Calculated properties

Q: What does HSE06 on r2SCAN geometries give for an O atom (bonded to 1 In and 3 Zn; to 3 Zn without the defect; 3.25 Å from the defect) at interstitial H (charge -1; as a hydroxyl; nearest metals Zn at 2.4 Å, Ga at 2.6 Å, In at 2.6 Å, In at 2.7 Å and Ga at 2.9 Å) in low-density amorphous structure of InGaZnO<sub>4</sub> at 5.24 grams per cubic centimetre (remark: such values missed their lab check; a learned potential made the glass; metals trap two of the electrons, and in HSE06 such forms are almost never as stable as charge +1)?
A: The ¹⁷O QCC (C_Q) is 1.16 MHz.